Computed values

With r2SCAN, we obtain for Co2Pt3 (I4/mmm) a maximum atomic magnetic moment μ$_{max}$ of 2.24 μ_B, a magnetization of 0.89 T, a modulus of the electron spin polarization P(E$_F$) of 53 % and a FM stabilisation energy against the most favourable competing order of 15 meV per magnetic atom.

Calculations on the point defect Ag$_\text{i}$ in tetraarsenic pentasulfide (P2$_1$/m) with the study of a defect in DD-RSH-CAM (on r²SCAN+rVV10's structures) yield a DD-RSH-CAM donor ionization energy of 0.26 eV, a defect acceptor level above the VBM (DD-RSH-CAM) of 2.69 eV and a DD-RSH-CAM energy separation between the deepest defect level and the nearer of the VBM and CBM of 0.26 eV.

With r2SCAN, we obtain for ZrAgZn(10$\bar{1}$0) (P6$_3$/mmc) an electron work function of 4.82 eV.

With r²SCAN+rVV10, we obtain for Sc$_5$HfN$_4$ (C2/m) an elongation of the equilibrium morphology of 1.03, a flatness of the equilibrium crystal shape of 1.09, a dominant facet family's share of the equilibrium crystal shape (ECS) area of 56 %, an average surface energy γ$_{avg}$ of the Wulff particle of 1.548 J m-2, an energy of formation for a particle 5 nanometres in size of -1.575 eV atom⁻¹ and a sphericity of the Wulff shape of 0.83.

With r²SCAN+rVV10, we obtain for Hg3Cd8FeTe12 (P1) a rigidity modulus of 14 GPa and a Young's modulus of 37 GPa.

Calculations on O3-Na$_3$Ni$_2$SbO$_6$ with r²SCAN+U yield a bulk modulus of 119 GPa.

Calculations on HfTaN3 (Pnma) with HSE06 yield a calculated energy band gap of 0.54 eV.

When SrWO4 (I41/a) is measured, the density is 6.35 g/cm³ (scheelite, calculated from X-ray cell). Calculations on scheelite strontium tungsten oxide with r2SCAN yield a ρ of 6.33 g/cc, a formation energy with respect to competing phases of -118 meV atom⁻¹ and a cohesive energy of the solid of 6.39 eV atom⁻¹.

Calculations on PdIn (Pm$\bar{3}$m) with PBEsol yield a V/N of 17.1 Å^3/atom.

With r²SCAN+rVV10, we obtain for barium monogermanide (Cmcm) an elongation of the equilibrium morphology of 1.24, a flatness of the equilibrium crystal shape of 1.34, a dominant facet family's share of the equilibrium crystal shape (ECS) area of 49 %, an average surface energy γ$_{avg}$ of the Wulff particle of 0.528 J m-2 and an energy of formation for a particle 5 nanometres in size of -0.593 eV atom⁻¹.

Calculations on BaZn$_2$O$_3$ (Cmc2$_1$) with r2SCAN yield a ρ of 5.83 g/cc and a formation energy with respect to competing phases of 9 meV atom⁻¹.

With LDA, we obtain for Zr2CTe (P63/mmc) a V/N of 17.3 Å^3/atom.

With r2SCAN, we obtain for K$_2$SrTa$_2$O$_7$ (I4/mmm) a ρ of 6.16 g/cc, a formation energy with respect to competing phases of -44 meV atom⁻¹ and a cohesive energy of the solid of 6.28 eV atom⁻¹.

Calculations on Li10Zn4O9 (P42/nmc) with r2SCAN yield a rigidity modulus of 62 GPa and a Young's modulus of 156 GPa.

Calculations on Li3Nd3Mo2O12 (Ia-3d) with r2SCAN yield a heat of formation of -2.83 eV atom⁻¹.

With r2SCAN, we obtain for Sn$_8$Ge$_{56}$Cl (P$\bar{4}$2m) (spin-unpolarized) a heat of formation of 0.07 eV atom⁻¹.